r2SCAN run on B₄C [No. 8], point defect Arᵢ (remark: the guest may have taken a host atom's site) finished: Bader charge of the Ar atom (defect charge +2) = 0.09 e, Bader charge of the Ar atom (defect charge 0) = 0.09 e, Bader charge of the Ar atom (defect charge -2) = 0.08 e